Computed values

## single Fe adatom on H-terminated Si(111) (one H per surface Si atom), surface reaction allowed
DFT-PBEsol results
remark: the same calculation in r2SCAN+rVV10 missed its lab check; it reacts with the surface, and a lower structure may well be missing
adsorption energy relative to the isolated gas-phase atom (positive = exothermic): 3.73 eV